compound; method; remark; result
melt-quenched amorphous 29Ta2O5-36.1TiO2-23.2GeO2-11.6SiO2 (mol%); r2SCAN+rVV10; a learned potential made the glass; "density 5.627 g/cc; elastic modulus 84.5 GPa; mean cationic coordination number ⟨CN⟩ 5.11; mean bond length 1.885 Å; formation energy per atom -2.86 eV per atom"
a-Co83P17; DFT-r2SCAN; a learned potential made the glass; "density 8.268 g/cc; formation energy per atom -0.0670 eV per atom"
melt-quenched amorphous Sb16Se84; r2SCAN+rVV10; a learned potential made the glass; "density 4.660 g/cc; elastic modulus 14.7 GPa; mean coordination number 2.22; formation energy per atom -0.000226 eV per atom"
amorphous Si50La34Mg16 oxide; r2SCAN+rVV10; a learned potential made the glass; "density 4.137 g/cc; elastic modulus 76.9 GPa; mean cationic coordination number ⟨CN⟩ 5.22; mean bond length 2.108 Å; formation energy per atom -3.29 eV per atom"
amorphous Ge15Sb13Te72; r2SCAN+rVV10; a learned potential made the glass; "density 5.630 g/cc; elastic modulus 21.4 GPa; mean coordination number 2.61; formation energy per atom 0.0501 eV per atom"
melt-quenched amorphous 91.9SiO2-8.1La2O3 (mol%); a learned potential; -; "density 2.801 g/cc; total atomic number density 65.38 atoms/nm³; mean cationic coordination number 4.356"
melt-quenched amorphous 77.1SiO2-6.7La2O3-11.2CaO-5Na2O (mol%); r2SCAN+rVV10; a learned potential made the glass; "density 3.032 g/cc; elastic modulus 71.7 GPa; mean cationic coordination number ⟨CN⟩ 4.69; mean bond length 1.967 Å; formation energy per atom -3.09 eV per atom"
a-Zr56Pt34Ti10; DFT-r2SCAN; a learned potential made the glass; "density 10.18 g/cc; mean coordination number 12.3; mean bond length 3.050 Å; formation energy per atom -0.709 eV per atom"
melt-quenched amorphous As47Ge9Te44; r2SCAN+rVV10; a learned potential made the glass; "density 5.225 g/cc; elastic modulus 21.5 GPa; mean coordination number 2.68; mean bond length 2.593 Å; formation energy per atom 0.0999 eV per atom"
melt-quenched amorphous Ge44Si21Te23Se12; r2SCAN+rVV10; a learned potential made the glass; "density 4.730 g/cc; elastic modulus 47.1 GPa; mean coordination number 3.30; mean bond length 2.500 Å; formation energy per atom 0.0477 eV per atom"
melt-quenched amorphous 61HfO2-24ZrO2-15SiO2 (mol%); r2SCAN+rVV10; a learned potential made the glass; "density 7.581 g/cc; elastic modulus 139 GPa; mean cationic coordination number ⟨CN⟩ 6.07; mean bond length 2.064 Å; formation energy per atom -3.59 eV per atom"
amorphous Sn52Ga23In19Zr6 oxide; r2SCAN+rVV10; a learned potential made the glass; "density 6.317 g/cc; elastic modulus 131 GPa; mean cationic coordination number ⟨CN⟩ 5.67; mean bond length 2.065 Å; formation energy per atom -1.93 eV per atom"
melt-quenched amorphous 42.9La2O3-49.6SiO2-7.5Al2O3 (mol%); r2SCAN+rVV10; a learned potential made the glass; "density 4.992 g/cc; elastic modulus 83.4 GPa; mean cationic coordination number ⟨CN⟩ 5.84; mean bond length 2.260 Å; formation energy per atom -3.50 eV per atom"
melt-quenched amorphous 70.1HfO2-29.9La2O3 (mol%); r2SCAN+rVV10; a learned potential made the glass; "density 7.796 g/cc; elastic modulus 109 GPa; mean cationic coordination number ⟨CN⟩ 6.53; mean bond length 2.299 Å; formation energy per atom -3.76 eV per atom"
melt-quenched amorphous Hf0.42Si0.3Al0.28O1.495N0.243; r2SCAN+rVV10; a learned potential made the glass; "density 5.867 g/cc; elastic modulus 138 GPa; mean cationic coordination number ⟨CN⟩ 5.09; mean bond length 1.934 Å; formation energy per atom -3.03 eV per atom"
melt-quenched amorphous 80Ta2O5-13Y2O3-7Al2O3 (mol%); r2SCAN+rVV10; a learned potential made the glass; "density 7.222 g/cc; elastic modulus 91.4 GPa; mean cationic coordination number ⟨CN⟩ 5.71; mean bond length 2.007 Å; formation energy per atom -3.15 eV per atom"